DFT results

DFT (r2SCAN) run on amorphous In-Zn oxide (In:Zn = 1:1), O atom (bonded to 3 In and 1 Zn; 2.73 Å from the defect) at an O vacancy (charge 0; the missing O was bonded to 3 In; nearest metals In at 1.8 Å, In at 1.9 Å, In at 2.7 Å, Zn at 3.0 Å and Zn at 3.3 Å) (remark: not checked against measurements; a learned potential made the glass; with the core hole its sign may differ) finished: initial-state ΔBE(O 1s) vs. the O mean in the defect-free film = -0.07 eV, initial-state ΔBE(O 1s) vs. the same atom without the defect = 0.12 eV
DFT (r2SCAN) run on amorphous InGaZnO4 (cooled at 270 K/ps), O atom (bonded to 1 In, 1 Ga and 1 Zn; to 2 In and 1 Ga without the defect; 2.46 Å from the defect) at an O vacancy holding one H (charge -1; as H on metal; the missing O was bonded to 2 In, 1 Ga and 1 Zn; nearest metals Ga at 1.8 Å, Zn at 1.9 Å, In at 2.3 Å, In at 3.5 Å and In at 3.6 Å) (remark: not checked against measurements; a learned potential made the glass; metals trap two of the electrons, and in HSE06 such forms are almost never as stable as charge +1; includes a lasting rearrangement of the glass; without the cell's charged background, about 0.2 eV higher per unit of positive charge; with the core hole its sign may differ) finished: initial-state ΔBE(O 1s) vs. the O mean in the defect-free film = -0.62 eV, initial-state ΔBE(O 1s) vs. the same atom without the defect = -0.35 eV
DFT (r2SCAN) run on In-Ga-Zn oxide (amorphous, 2:1:1 metal atomic ratio), O atom (bonded to 4 In; 3.45 Å from the defect) at interstitial H (charge -1; as H on metal; nearest metals Ga at 1.5 Å, In at 2.3 Å, In at 2.9 Å, In at 3.1 Å and In at 3.3 Å) (remark: not checked against measurements; a learned potential made the glass; usually not the lowest form at this charge; includes a lasting rearrangement of the glass; without the cell's charged background, about 0.2 eV higher per unit of positive charge; with the core hole its sign may differ) finished: initial-state ΔBE(O 1s) vs. the O mean in the defect-free film = 0.02 eV, initial-state ΔBE(O 1s) vs. the same atom without the defect = 0.51 eV
DFT (r2SCAN) run on amorphous In-Ga-Zn oxide (In:Ga:Zn = 1:3:2), O atom (bonded to 2 In, 1 Ga and 1 Zn; 2.57 Å from the defect) at interstitial H (charge -1; as H on metal; nearest metals In at 1.8 Å, Zn at 2.0 Å, In at 2.8 Å, Ga at 2.9 Å and Zn at 3.2 Å) (remark: not checked against measurements; a learned potential made the glass; usually not the lowest form at this charge; without the cell's charged background, about 0.2 eV higher per unit of positive charge; with the core hole its sign may differ) finished: initial-state ΔBE(O 1s) vs. the O mean in the defect-free film = -0.22 eV, initial-state ΔBE(O 1s) vs. the same atom without the defect = -0.01 eV
DFT (r2SCAN) run on Ga2O3 with an amorphous structure, O atom (bonded to 3 Ga; to 2 Ga without the defect; 3.43 Å from the defect) at an O vacancy (charge 0; the missing O was bonded to 3 Ga; nearest metals Ga at 1.3 Å, Ga at 1.7 Å, Ga at 2.4 Å, Ga at 3.3 Å and Ga at 3.7 Å) (remark: not checked against measurements; a learned potential made the glass; with the core hole its sign may differ) finished: initial-state ΔBE(O 1s) vs. the O mean in the defect-free film = 0.13 eV, initial-state ΔBE(O 1s) vs. the same atom without the defect = 0.85 eV
DFT (r2SCAN) run on In-Ga-Zn oxide (amorphous, 4:2:3 metal atomic ratio), O atom (bonded to 1 In and 3 Zn; 3.26 Å from the defect) at interstitial H (charge +1; as a hydroxyl; nearest metals Zn at 2.5 Å, Zn at 2.5 Å, In at 2.5 Å, Ga at 2.8 Å and Ga at 2.8 Å) (remark: not checked against measurements; a learned potential made the glass; without the cell's charged background, about 0.2 eV higher per unit of positive charge; with the core hole its sign may differ) finished: initial-state ΔBE(O 1s) vs. the O mean in the defect-free film = 0.27 eV, initial-state ΔBE(O 1s) vs. the same atom without the defect = 0.13 eV
DFT (r2SCAN) run on amorphous In-Ga-Zn oxide (In:Ga:Zn = 10:1:1), O atom (bonded to 3 In and 1 Zn; 3.50 Å from the defect) at interstitial H (charge -1; as H on metal; nearest metals In at 1.8 Å, In at 2.7 Å, In at 2.7 Å, In at 3.1 Å and In at 3.1 Å) (remark: not checked against measurements; a learned potential made the glass; usually not the lowest form at this charge; without the cell's charged background, about 0.2 eV higher per unit of positive charge; with the core hole its sign may differ) finished: initial-state ΔBE(O 1s) vs. the O mean in the defect-free film = 0.35 eV, initial-state ΔBE(O 1s) vs. the same atom without the defect = -0.15 eV
DFT (r2SCAN) run on amorphous In-Ga-O with In:Ga = 1:5, O atom (neighbours Ga at 1.90 Å (which has 4 O), Ga at 1.93 Å (4 O), Ga at 1.98 Å (4 O); 3.88 Å from the defect) at an O vacancy (charge +2; the missing O was bonded to 3 Ga; nearest metals Ga at 2.0 Å, Ga at 2.1 Å, Ga at 2.5 Å, In at 3.0 Å and Ga at 3.3 Å) (remark: not checked against measurements; a learned potential made the glass; without the cell's charged background, about 0.2 eV higher per unit of positive charge; with the core hole its sign may differ) finished: initial-state ΔBE(O 1s) vs. the O mean in the defect-free film = 0.87 eV, initial-state ΔBE(O 1s) vs. the same atom without the defect = 0.76 eV